First-principles data

SmCo2Ge2 (space group I4/mmm), (101) surface, 3.7 Å film
functional: PBEsol
mean NN distance: 2.375 Å
z_max − z_min of the slab's atomic positions: 3.216 Å
shortest nearest-neighbor distance: 2.257 Å

Sr2AgGe2 (space group C2/m), (010) surface, 9.3 Å film
functional: r²SCAN
mean NN distance: 2.780 Å
z_max − z_min of the slab's atomic positions: 7.063 Å
shortest nearest-neighbor distance: 2.385 Å

Ni4LaCaGe2(11-20) surface (space group No. 187), 10.2 Å slab
functional: r²SCAN
mean NN distance: 2.472 Å
z_max − z_min of the slab's atomic positions: 8.926 Å
shortest nearest-neighbor distance: 2.345 Å

MnPdAl2 (space group P4/mmm), (110) surface, 4.0 Å film
functional: PBEsol
mean NN distance: 2.557 Å
z_max − z_min of the slab's atomic positions: 2.204 Å
shortest nearest-neighbor distance: 2.555 Å

NbO-type WN(110) surface, 9.6 Å slab
functional: r²SCAN
mean NN distance: 1.936 Å
z_max − z_min of the slab's atomic positions: 8.313 Å
shortest nearest-neighbor distance: 1.872 Å

Rb2N3I(100) surface (space group No. 127), 6.2 Å slab
functional: HSE06
mean NN distance: 2.184 Å
z_max − z_min of the slab's atomic positions: 4.335 Å
shortest nearest-neighbor distance: 1.161 Å

GaZnCa6(100) surface (space group No. 139), 10.5 Å slab
functional: r²SCAN
mean NN distance: 3.253 Å
z_max − z_min of the slab's atomic positions: 8.081 Å
shortest nearest-neighbor distance: 3.065 Å

HfAuAl (space group P-6m2), (11-20) surface, 8.8 Å film
functional: r²SCAN
mean NN distance: 2.689 Å
z_max − z_min of the slab's atomic positions: 7.056 Å
shortest nearest-neighbor distance: 2.503 Å

AgMgBa(001) surface (space group No. 62), 13.5 Å slab
functional: r²SCAN
mean NN distance: 2.998 Å
z_max − z_min of the slab's atomic positions: 12.98 Å
shortest nearest-neighbor distance: 2.753 Å

NiB (space group Pnma), (110) surface, 7.8 Å film
functional: r²SCAN
mean NN distance: 1.907 Å
z_max − z_min of the slab's atomic positions: 6.949 Å
shortest nearest-neighbor distance: 1.705 Å

Nb4SiBi2, (100) film, about 10 Å thick (on the ordered crystal's own axes), with Ti for the outermost Nb
functional: PBEsol
mean NN distance: 2.628 Å
geometric thickness (center to center of the outermost atoms): 9.127 Å
substituent–host nearest-neighbor distance in the film: 2.498 Å

Cu2DySi2(100) surface (space group No. 139), 7.8 Å slab
functional: PBEsol
mean NN distance: 2.456 Å
z_max − z_min of the slab's atomic positions: 6.135 Å
shortest nearest-neighbor distance: 2.310 Å

Ni3CaSr(11-20) surface (space group No. 156), 6.0 Å slab
functional: r²SCAN
mean NN distance: 2.473 Å
z_max − z_min of the slab's atomic positions: 4.373 Å
shortest nearest-neighbor distance: 2.303 Å

RuP3 (space group P-1), (001) surface, 3.6 Å film
functional: r²SCAN
mean NN distance: 2.227 Å
z_max − z_min of the slab's atomic positions: 3.050 Å
shortest nearest-neighbor distance: 2.223 Å

ZnFrI3(110) surface (space group No. 36), 14.5 Å slab
functional: HSE06
mean NN distance: 2.872 Å
z_max − z_min of the slab's atomic positions: 13.52 Å
shortest nearest-neighbor distance: 2.561 Å

SnCu3(11-20) surface (space group No. 194), 13.7 Å slab
functional: r²SCAN
mean NN distance: 2.537 Å
z_max − z_min of the slab's atomic positions: 12.85 Å
shortest nearest-neighbor distance: 2.427 Å

RuHf2(101) surface (space group No. 123), 12.3 Å slab
functional: r²SCAN
mean NN distance: 2.756 Å
z_max − z_min of the slab's atomic positions: 10.92 Å
shortest nearest-neighbor distance: 2.558 Å

CuBa2LiP2(11-20) surface (space group No. 187), 6.4 Å slab
functional: HSE06
mean NN distance: 2.545 Å
z_max − z_min of the slab's atomic positions: 6.189 Å
shortest nearest-neighbor distance: 2.222 Å

Ga3PdCa3Ge2(10-10) surface (space group No. 189), 17.9 Å slab
functional: r²SCAN
mean NN distance: 2.766 Å
z_max − z_min of the slab's atomic positions: 17.05 Å
shortest nearest-neighbor distance: 2.638 Å

MgCaBa3(001) surface (space group No. 63), 12.5 Å slab
functional: r²SCAN
mean NN distance: 3.752 Å
z_max − z_min of the slab's atomic positions: 9.924 Å
shortest nearest-neighbor distance: 3.618 Å

FeMn2Hf3(101) surface (space group No. 123), 11.8 Å slab
functional: PBEsol
mean NN distance: 2.575 Å
z_max − z_min of the slab's atomic positions: 11.62 Å
shortest nearest-neighbor distance: 2.350 Å

Sc3Rh4Zn (space group R-3m), (10-10) surface, 6.4 Å film
functional: r²SCAN
mean NN distance: 2.582 Å
z_max − z_min of the slab's atomic positions: 5.277 Å
shortest nearest-neighbor distance: 2.438 Å

CaHgBr2 (space group R-3m), (11-20) surface, 18.7 Å film
functional: PBEsol
mean NN distance: 2.910 Å
z_max − z_min of the slab's atomic positions: 17.04 Å
shortest nearest-neighbor distance: 2.723 Å

Zn2Rh2Mg, film, in (100) orientation,, film thickness ~14 Å, plane indexed on the ordered lattice, Al replacing the outermost Zn atoms
functional: PBEsol
mean NN distance: 2.524 Å
geometric thickness (center to center of the outermost atoms): 12.74 Å
substituent–host nearest-neighbor distance in the film: 2.400 Å